Calculated properties

crystal; space group; theory; volume [Å³ per atom]
cubic Ta2MoPt; Fm-3m; DFT (PBEsol); 16.4